Simulation summary

crystal & system & functional & remark & stable charge across the gap of Ge [e] \\
\hline
O dangling bond (backed by one Ge) with added H near the interface of GeO2 on Ge(001) & 5.0 Å into the a-GeO$_{2}$ from interface 2 & HISS & one site in one model; shallow levels aren't counted; a lower structure may be missing & 0.00 \\